formula; system; functional; remark; result
Cl_O in low-density a-InGaZnO4 (5.24 g/cm³); at an O site originally bonded to Zn at 2.02 Å, Zn at 2.04 Å, In at 2.22 Å, In at 2.23 Å; r²SCAN; "a learned potential made the glass; not checked against measurements; one site in one model"; Fermi level, counted upwards from the conduction band minimum, at which the ion takes two electrons and parts into a neutral O vacancy and a distant ion (charge +1) 0.83 eV
C on O's site with added H near the interface of amorphous SiO2 on amorphous InGaZnO4; 4.0 Å into the amorphous InGaZnO4 from interface 1; HISS; "one site in one model; includes a wider rearrangement of the stack; an unsure charge correction; the passivant doesn't stay bonded at the defect; its depth differs with its charge; not checked against measurements"; "dissociation energy for release of a free H atom, defect charge q = +6 in both initial and final states 1.19 eV; dissociation energy for release of a free H atom, defect charge q = +5 in both initial and final states 5.62 eV; hydrogen binding energy (positive when bound, relative to the free atom) for EF at the bottom of the conduction band of amorphous InGaZnO4 2.82 eV"
a-In-Ga-O (cation ratio In:Ga = 1:1); "In atom (bonded to 5 O; 3.86 Å from the defect) at an O vacancy with one H 2.4 Å away (charge -1; as H on metal; the missing O was bonded to 1 In and 2 Ga; the metals nearest to the vacant site are Ga at 1.3 Å, In at 1.9 Å, Ga at 2.2 Å, Ga at 3.6 Å and In at 3.6 Å)"; r²SCAN; "such values missed their lab check, which had only other elements; a learned potential made the glass; metals trap two of the electrons, and in HSE06 such forms are almost never as stable as charge +1"; "¹¹⁵In quadrupolar coupling constant C_Q 222 MHz; asymmetry parameter of the nuclear quadrupole interaction 0.20"
a-In-Ga-O (cation ratio In:Ga = 1:2); Ga atom (bonded to 4 O at 1.84 to 1.92 Å), defect-free, quenched sample 3; r2SCAN with semicore states; "such values missed their lab check; a learned potential made the glass"; ⁷¹Ga C_Q -16.1 MHz